First-principles data

crystal	case	method	remark	vacuum work function [eV]
SeTeZr	two-dimensional crystal	LDA	doubtful	5.1